DFT results

r2SCAN+rVV10 predicts that Ag2ScSn3Te6 (space group C2/m) has a calculated SOC-corrected band gap of 0.00 eV.